Computed values

Q: What does DD-PBE0 on HSE06 geometries give for a manganese substitutional (Mn(Si)) in Si (charge 0, spin 3/2, about C3v symmetry, nucleus: Si with 4 Si at 2.33 to 2.36 Å, 3.96 Å from the atom with the most spin, mean of 3 alike) (remark: may be spin-contaminated)?
A: The net spin on the atom (in its Voronoi cell) is 0.014 electrons.

Q: What does ωB97M-V/C-PCM//B3LYP-D4 give for the reaction HF + Si(OH)3(N(SiH3)2) → SiF(OH)3 + SiH3(NHSiH3) in aqueous solution (undissociated molecules at 1 mol/L in pure water, no explicit solvent) (remark: checked against only a few measurements)?
A: The Gibbs energy of reaction at 25 °C is -73.9 kJ/mol.

Task: estimate the unimolecular rate theory on ωB97M(2)//PBE0-D3(BJ) result for gaseous Zn(N(CH3)2)(C2H5) (10 Pa in 100 Pa of N2) (remark: the same calculation in ωB97M-V missed its lab check on main-group rates).
Answer: log10 of the total one-step unimolecular decomposition rate in s⁻¹ (100 °C) -12.4, log10 of the total one-step unimolecular decomposition rate in s⁻¹ (200 °C) -7.1, log10 of the total one-step unimolecular decomposition rate in s⁻¹ (300 °C) -3.6, log10 of the total one-step unimolecular decomposition rate in s⁻¹ (400 °C) -1.1 and temperature at which the total one-step unimolecular decomposition rate reaches 0.01 s⁻¹ 360 °C

Q: What does LAK on r²SCAN geometries give for an O atom (bonded to 2 In and 1 Zn at 1.93 to 2.13 Å) in amorphous In-Zn-O with In:Zn = 1:1 (defect-free, quenched sample 1) (remark: such values missed their lab check; a learned potential made the glass)?
A: The quadrupole coupling C_Q of ¹⁷O is 3.63 MHz.

Task: estimate the r²SCAN with half a core hole result for an O atom (neighbours Ga at 1.82 Å (which has 4 O), Zn at 1.93 Å (4 O), In at 2.11 Å (5 O)) in amorphous form of InGaZnO4 (defect-free, quenched sample 4, 1 eV broadening, energy scale calibrated to ZnO's measured peak) (remark: such values missed their lab check; a learned potential made the glass).
Answer: onset of the O K-edge absorption (where the cross-section reaches 0.25 Mb) 532.14 eV, centroid of the O K-edge absorption (over 528 to 548 eV) 538.94 eV, peak energy of the O K-edge absorption (1st of 3 peaks) 536.4 eV, peak energy of the O K-edge absorption (2nd of 3 peaks) 541.9 eV and peak energy of the O K-edge absorption (3rd of 3 peaks) 544.6 eV

Q: What does rev-vdW-DF2 give for CH3CHCHC adspecies on the Si termination of CoSi2(111)?
A: The net Bader charge on the adsorbate is -1.42 e, the work function change on adsorption (one adsorbate per 1.12 nm²) is -0.40 eV and the highest harmonic wavenumber of the adsorbate is 3003 cm-1.

Task: estimate the HSE06 on r²SCAN+rVV10 geometries result for the 180° polarization domain wall on the (100) plane of orthorhombic ZrO2 (space group No. 29, Pca2_1) (with the tetragonal pattern kept and the polar layers in register, at +2% biaxial strain across the polar axis) (remark: not checked against measurements).
Answer: wall energy 111.1 mJ/m² and barrier for the whole wall to move one step (with oxygen staying in its cation tetrahedron) 77.8 mJ/m²

Q: What does LDA on PBEsol geometries give for randomly located titanium vacancy defects (V_Ti) in titanium carbide TiC in Fm-3m, cubic (12.0 per 100 lattice sites, or 24% of the Ti sites) (remark: many defects may have changed form on relaxing; some light atoms bonded to each other; not fully relaxed)?
A: The density of states at the Fermi level is 0.29 states/(eV atom).